Crystal  Space group  Functional  Result
ZnBe4SSe4  I-4m2, no. 119  PET-MAD-S 1.6 (machine-learned potential)  shear modulus (VRH average) 51.28 GPa; Young's modulus E in the Hill approximation 125.8 GPa; second-order elastic constant C11 152.2 GPa; second-order elastic constant C12 22.72 GPa; second-order elastic constant C13 53.35 GPa; second-order elastic constant C33 125.6 GPa
Al3P2As  Pmn2_1, no. 31  PET-OMAD-S (machine-learned potential)  shear modulus (VRH average) 40.36 GPa; Young's modulus E in the Hill approximation 103.2 GPa; Voigt-Reuss-Hill Poisson ratio ν_VRH 0.279; empirically estimated Vickers hardness 6.094 GPa; longitudinal wave velocity of the polycrystalline aggregate 6.805 km s⁻¹; transverse acoustic velocity vT in polycrystalline form 3.770 km s⁻¹
Pt5Zn  P4/mmm, no. 123  PET-OMat-S (machine-learned potential)  shear modulus (VRH average) 56.04 GPa; Young's modulus E in the Hill approximation 154.9 GPa; second-order elastic constant C11 326.4 GPa; second-order elastic constant C12 134.9 GPa; second-order elastic constant C13 195.5 GPa; second-order elastic constant C33 258.6 GPa
Sn3TeSe5  R3, no. 146  DFT (LDA)  shear modulus (VRH average) 17.66 GPa; Young's modulus E in the Hill approximation 45.51 GPa; ω_max(Γ) of the simulation cell 232.1 cm⁻¹; enthalpy of mixing ΔH_mix from the P-3m1 end members SnSe2 and SnTe2 16.12 meV atom⁻¹; Voigt-Reuss-Hill Poisson ratio ν_VRH 0.289